Simulation summary

Q: What does MACE-MPA-0 (machine-learned potential) give for orthorhombic PdNiGeSi in Pmn2_1, #31?
A: The frequency of the lowest Γ-point optical mode (negative values denote imaginary frequencies) is 89.30 cm-1.

Task: estimate the MS2 result for Pt2Mo-type VNi2 in Immm, #71.
Answer: D(E) averaged from about 0.4 eV below to about 0.4 eV above EF 0.802 states/eV per atom